First-principles data

At the LAK on r2SCAN geometries level, a Zn atom (bonded to 4 O; 3.76 Å from the defect) at an O vacancy holding two H (charge 0; as two H on metals; the missing O was bonded to 1 Ga and 3 Zn; nearest metals Ga at 1.6 Å, Zn at 2.1 Å, Zn at 2.2 Å, Zn at 2.7 Å and Zn at 3.4 Å) in a-InGaZnO (In:Ga:Zn = 1:3:6) (remark: such values missed their lab check; a learned potential made the glass) shows a nuclear quadrupole coupling constant C_Q of ⁶⁷Zn of 14.9 MHz. At the HSE06 on r2SCAN geometries level, a Zn atom (bonded to 4 O; 3.07 Å from the defect) at interstitial H (charge -1; as a hydroxyl; nearest metals Zn at 2.2 Å, Zn at 2.4 Å, Zn at 2.4 Å, Zn at 2.4 Å and Zn at 2.8 Å) in amorphous GaZnO_x (Ga/Zn = 1/5) (remark: such values missed their lab check; a learned potential made the glass; it may ionize in a larger cell; metals trap two of the electrons, and in HSE06 such forms are almost never as stable as charge +1; includes a lasting rearrangement of the glass) shows a nuclear quadrupole coupling constant C_Q of ⁶⁷Zn of 15.9 MHz. According to HSE06 on r2SCAN geometries, a Zn atom (bonded to 4 O; 2.72 Å from the defect) at an O vacancy (charge 0; the missing O was bonded to 2 In and 2 Zn; nearest metals In at 1.2 Å, Zn at 2.0 Å, In at 2.5 Å, Zn at 2.7 Å and Zn at 3.6 Å) in amorphous InZnO_x (In/Zn = 1/5) (remark: such values missed their lab check; a learned potential made the glass) has a nuclear quadrupole coupling constant C_Q of ⁶⁷Zn of -24.5 MHz. According to LAK on r2SCAN geometries, a Zn atom (bonded to 4 O; 3.74 Å from the defect) at interstitial H (charge -1; as H on metal; nearest metals Zn at 1.7 Å, Zn at 1.8 Å, Zn at 1.9 Å, Zn at 2.6 Å and Zn at 3.3 Å) in amorphous GaZnO_x (Ga/Zn = 1/2) (remark: such values missed their lab check; a learned potential made the glass; usually not the lowest form at this charge; the sign means little, as η is near 1) has a nuclear quadrupole coupling constant C_Q of ⁶⁷Zn of -17.7 MHz. According to r²SCAN, a Zn atom (bonded to 5 O; 3.14 Å from the defect) at an O vacancy (charge 0; the missing O was bonded to 1 In, 2 Ga and 1 Zn; nearest metals Ga at 1.5 Å, Zn at 1.8 Å, In at 2.3 Å, Ga at 2.8 Å and Zn at 3.1 Å) in a-InGaZnO (In:Ga:Zn = 1:4:1) (remark: such values missed their lab check; a learned potential made the glass) has a nuclear quadrupole coupling constant C_Q of ⁶⁷Zn of -19.5 MHz and a quadrupolar asymmetry parameter η_Q of 0.26. According to r²SCAN, a Zn atom (bonded to 4 O at 1.92 to 1.98 Å) in amorphous In-Ga-Zn oxide (In:Ga:Zn = 2:1:3) (defect-free, quenched sample 4) (remark: such values missed their lab check; a learned potential made the glass) has a nuclear quadrupole coupling constant C_Q of ⁶⁷Zn of -18.8 MHz and a quadrupolar asymmetry parameter η_Q of 0.32. At the HSE06 on r2SCAN geometries level, a Zn atom (bonded to 4 O at 1.84 to 2.07 Å) in amorphous GaZnO_x (Ga/Zn = 2/1) (defect-free, melt-quenched sample 5) (remark: such values missed their lab check; a learned potential made the glass) shows a nuclear quadrupole coupling constant C_Q of ⁶⁷Zn of -32.1 MHz. At the LAK on r2SCAN geometries level, a Zn atom (bonded to 4 O; 3.80 Å from the defect) at an O vacancy with one H 2.2 Å away (charge -1; as H on metal; the missing O was bonded to 1 In, 1 Ga and 1 Zn; the metals nearest to the vacant site are In at 1.6 Å, Ga at 1.7 Å, Zn at 2.5 Å, Zn at 2.7 Å and Ga at 3.7 Å) in amorphous InGaZnO4 (remark: such values missed their lab check; a learned potential made the glass; metals trap two of the electrons, and in HSE06 such forms are almost never as stable as charge +1) shows a nuclear quadrupole coupling constant C_Q of ⁶⁷Zn of 21.4 MHz. According to r²SCAN, a Zn atom (bonded to 4 O at 1.99 to 2.09 Å) in a-InGaZnO (In:Ga:Zn = 2:1:2) (defect-free, melt-quenched sample 5) (remark: such values missed their lab check; a learned potential made the glass) has a nuclear quadrupole coupling constant C_Q of ⁶⁷Zn of -10.4 MHz and a quadrupolar asymmetry parameter η_Q of 0.38. According to r²SCAN, a Zn atom (bonded to 4 O; 3.60 Å from the defect) at interstitial H (charge +1; as a hydroxyl; nearest metals Zn at 2.4 Å, Zn at 2.4 Å, Zn at 2.5 Å, Zn at 2.7 Å and In at 2.7 Å) in a-InGaZnO (In:Ga:Zn = 1:1:4) (remark: such values missed their lab check; a learned potential made the glass; the sign means little, as η is near 1) has a nuclear quadrupole coupling constant C_Q of ⁶⁷Zn of 14.5 MHz and a quadrupolar asymmetry parameter η_Q of 0.99. According to LAK on r2SCAN geometries, a Zn atom (bonded to 4 O; 3.86 Å from the defect) at an O vacancy (charge 0; the missing O was bonded to 3 In; nearest metals In at 1.3 Å, In at 1.7 Å, In at 3.4 Å, Zn at 3.5 Å and In at 3.5 Å) in amorphous InZnO_x (In/Zn = 2/1) (remark: such values missed their lab check; a learned potential made the glass; the structure isn't a minimum in HSE06; it may ionize in a larger cell; includes a lasting rearrangement of the glass) has a nuclear quadrupole coupling constant C_Q of ⁶⁷Zn of 17.5 MHz. According to r²SCAN, a Zn atom (bonded to 4 O; to 5 O without the defect; 3.84 Å from the defect) at an O vacancy (charge +2; the missing O was bonded to 2 In and 2 Zn; nearest metals Zn at 1.7 Å, In at 2.2 Å, In at 2.3 Å, Zn at 2.9 Å and Zn at 3.2 Å) in amorphous In-Zn oxide (In:Zn = 1:2) (remark: such values missed their lab check; a learned potential made the glass) has a nuclear quadrupole coupling constant C_Q of ⁶⁷Zn of 25.3 MHz and a quadrupolar asymmetry parameter η_Q of 0.27. According to HSE06 on r2SCAN geometries, a Zn atom (bonded to 4 O at 1.91 to 2.03 Å) in a-InGaZnO (In:Ga:Zn = 1:1:2) (defect-free, melt-quenched sample 7) (remark: such values missed their lab check; a learned potential made the glass) has a nuclear quadrupole coupling constant C_Q of ⁶⁷Zn of 35.1 MHz. According to HSE06 on r2SCAN geometries, a Zn atom (bonded to 4 O at 1.93 to 1.96 Å) in amorphous In-Ga-Zn oxide (In:Ga:Zn = 2:3:1) (defect-free, quenched sample 4) (remark: such values missed their lab check; a learned potential made the glass) has a nuclear quadrupole coupling constant C_Q of ⁶⁷Zn of 15.6 MHz. According to LAK on r2SCAN geometries, a Zn atom (bonded to 3 O and 1 H; to 3 O without the defect; 1.66 Å from the defect) at an O vacancy with one H 3.0 Å away (charge -1; as H on metal; the missing O was bonded to 1 In and 3 Zn; the metals nearest to the vacant site are Zn at 1.4 Å, Zn at 1.5 Å, In at 2.1 Å, Zn at 2.5 Å and Zn at 3.2 Å) in amorphous InZnO_x (In/Zn = 1/3) (remark: such values missed their lab check; a learned potential made the glass; it may ionize in a larger cell; metals trap two of the electrons, and in HSE06 such forms are almost never as stable as charge +1) has a nuclear quadrupole coupling constant C_Q of ⁶⁷Zn of 45.8 MHz. According to LAK on r2SCAN geometries, a Zn atom (bonded to 4 O; to 5 O without the defect; 2.23 Å from the defect) at an O vacancy holding one H (charge -1; as H on metal; the missing O was bonded to 2 Ga and 2 Zn; nearest metals Zn at 1.6 Å, Ga at 1.8 Å, Ga at 2.1 Å, Zn at 2.2 Å and Ga at 3.2 Å) in amorphous Ga-Zn oxide (Ga:Zn = 5:1) (remark: such values missed their lab check; a learned potential made the glass; metals trap two of the electrons) has a nuclear quadrupole coupling constant C_Q of ⁶⁷Zn of -20.3 MHz. At the LAK on r2SCAN geometries level, a Zn atom (bonded to 6 O; 3.80 Å from the defect) at an O vacancy holding one H (charge +1; as H on metal; the missing O was bonded to 1 In and 3 Zn; nearest metals Zn at 2.0 Å, In at 2.2 Å, Zn at 2.3 Å, In at 3.0 Å and Zn at 3.1 Å) in amorphous In-Zn oxide (In:Zn = 1:1) (remark: such values missed their lab check; a learned potential made the glass; includes a lasting rearrangement of the glass) shows a nuclear quadrupole coupling constant C_Q of ⁶⁷Zn of 9.1 MHz. At the HSE06 on r2SCAN geometries level, a Zn atom (bonded to 5 O; 3.94 Å from the defect) at an O vacancy with one H 3.7 Å away (charge -1; as H on metal; the missing O was bonded to 1 In, 1 Ga and 2 Zn; the metals nearest to the vacant site are Zn at 1.6 Å, In at 2.0 Å, In at 2.2 Å, Zn at 2.3 Å and Ga at 3.0 Å) in a-InGaZnO (In:Ga:Zn = 4:2:3) (remark: such values missed their lab check; a learned potential made the glass; it may ionize in a larger cell; metals trap two of the electrons, and in HSE06 such forms are almost never as stable as charge +1) shows a nuclear quadrupole coupling constant C_Q of ⁶⁷Zn of 13.5 MHz. At the LAK on r2SCAN geometries level, a Zn atom (bonded to 5 O; 3.57 Å from the defect) at an O vacancy holding two H (charge 0; as two H on metals; the missing O was bonded to 4 Zn; nearest metals Zn at 1.9 Å, Zn at 1.9 Å, Zn at 1.9 Å, Zn at 2.2 Å and Ga at 3.5 Å) in a-InGaZnO (In:Ga:Zn = 5:1:6) (remark: such values missed their lab check; a learned potential made the glass) shows a nuclear quadrupole coupling constant C_Q of ⁶⁷Zn of -25.1 MHz. At the HSE06 on r2SCAN geometries level, a Zn atom (bonded to 4 O; 3.26 Å from the defect) at an O vacancy (charge 0; the missing O was bonded to 2 Ga and 1 Zn; nearest metals Ga at 1.5 Å, Ga at 1.6 Å, Zn at 2.3 Å, Zn at 3.3 Å and Ga at 3.6 Å) in amorphous GaZnO_x (Ga/Zn = 1/1) (remark: such values missed their lab check; a learned potential made the glass) shows a nuclear quadrupole coupling constant C_Q of ⁶⁷Zn of 18.5 MHz. According to HSE06 on r2SCAN geometries, a Zn atom (bonded to 4 O; 2.86 Å from the defect) at an O vacancy holding one H (charge +1; as H on metal; the missing O was bonded to 2 In and 2 Zn; nearest metals Zn at 1.8 Å, In at 2.2 Å, In at 2.2 Å, Zn at 2.9 Å and Zn at 3.5 Å) in amorphous In-Ga-Zn oxide (In:Ga:Zn = 5:1:3) (remark: such values missed their lab check; a learned potential made the glass) has a nuclear quadrupole coupling constant C_Q of ⁶⁷Zn of 21.3 MHz. According to HSE06 on r2SCAN geometries, a Zn atom (neighbours O at 1.87, 1.94, 1.98 and 2.01 Å; nearest metal In at 3.05 Å; 2.19 Å from the defect) at an O vacancy (charge +2; the missing O was bonded to 2 In, 1 Ga and 1 Zn; nearest metals Zn at 2.2 Å, Ga at 2.3 Å, In at 2.5 Å, In at 2.5 Å and Ga at 3.2 Å) in amorphous In-Ga-Zn oxide (In:Ga:Zn = 4:1:1) (remark: such values missed their lab check; a learned potential made the glass; includes a lasting rearrangement of the glass) has a nuclear quadrupole coupling constant C_Q of ⁶⁷Zn of -21.8 MHz and a quadrupolar asymmetry parameter η_Q of 0.76. According to r²SCAN, a Zn atom (bonded to 4 O; 3.95 Å from the defect) at interstitial H (charge -1; as H on metal; nearest metals In at 1.7 Å, Ga at 1.8 Å, Ga at 2.5 Å, Zn at 3.1 Å and Ga at 3.4 Å) in a-InGaZnO (In:Ga:Zn = 1:2:1) (remark: such values missed their lab check; a learned potential made the glass; usually not the lowest form at this charge; includes a lasting rearrangement of the glass) has a nuclear quadrupole coupling constant C_Q of ⁶⁷Zn of -22.8 MHz and a quadrupolar asymmetry parameter η_Q of 0.79.